Al5Ta4 in I4/mmm | r²SCAN | states at the Fermi level: 0.34 per eV per atom